EuHg [Pm-3m], (110) slab, 10.7 Å slab by BEEF-vdW → spin polarisation near the Fermi level 26.40 %, largest spin moment on one atom 6.699 μB
NbWCr2 [P4/mmm], hafnium replacing tungsten (Hf_W), 1/8 substitution by r2SCAN+SOC (remark: doubtful: it includes the strain energy of another functional's geometry) → substitution energy 0.42 eV
Cr3N2 [R-3c], (0001) surface, 4.7 Å film by LDA → density of states within about 0.2 eV of the Fermi level 0.783 states/eV per atom
Ag5BiTe6 [C2/m] by PBEsol → elastic Debye temperature 185.0 K
ordered Hf0.5Zr0.5PdCuAl [P-4m2], neutral aluminum antisite on the copper site (Al_Cu), calculated in a cell of 32 atoms by HSE06 → density of states within about 0.4 eV of the Fermi level 0.218 states/eV per atom
Ba2MgBi2 [Cmc2_1], (110) slab, 14.4 Å slab by HSE06 → calculated smallest direct gap 0.951 eV
La3Zn2Al [P4/mmm], (110) slab, 13.0 Å slab by BEEF-vdW (remark: doubtful: it includes the strain energy of another functional's geometry) → surface energy 0.86 J/m²
BaPbCa2SbBiS [I4mm] by LDA → mean electron effective mass 0.28 electron masses
MoNCl3 [P-1], sheet, 1 layer by rVV10 → cleavage energy 0.21 J/m²
InGa4Al3N8 [P3m1], neutral N vacancy (site 8 of 8), 48-atom cell, from the pure elements by r²SCAN → formation energy 5.47 eV
IrO2 [Pa-3], carbon replacing oxygen (C_O), 1/16 substitution by HSE06 (remark: doubtful: it includes the strain energy of another functional's geometry) → substitution energy 3.06 eV
AlPTe2Se2 [P1] by vdW-DF3-opt1 (remark: doubtful: it relaxed to a cell whose proportions differ from the given one's by over 8%) → mean electron effective mass 0.58 electron masses
ordered In0.5Al0.5P0.75As0.25 [Fmm2], neutral arsenic antisite on the indium site (As_In), calculated in a cell of 32 atoms by r²SCAN → mean outward shift of the defect site's first shell of neighbours -0.001 Å, largest shift of a host atom 0.054 Å
ordered GaP0.5Sb0.5 [I-42d], (110) slab, 8.2 Å slab by r²SCAN → ionization potential 5.13 eV
Ti3Ru2Pt [P4/mmm], (101) surface, 8.8 Å film by LDA → work function 3.43 eV
Sc4HfNi5 [P4/mmm], neutral scandium antisite on the hafnium site (Sc_Hf), calculated in a cell of 40 atoms by r²SCAN → mean outward shift of the defect site's first shell of neighbours 0.049 Å, largest shift of a host atom 0.049 Å